Simulation summary

| Compound | Case | Theory | Remark | Doping energy per Ce atom, fluorite CeO2 source and m-ZrO2 sink [eV per Ce] |
|---|---|---|---|---|
| unsupported 6-cation-layer (100) slab cleaved from ferroelectric o-ZrO2 (Pca21) | polarization along c, 1×2 supercell, unpassivated, 1 Ce on Zr sites per 51 Å², in the central layers | one-shot HSE06 on r2SCAN+rVV10 orbitals and geometries | not checked against measurements; the doped film is only metastable | 0.463 |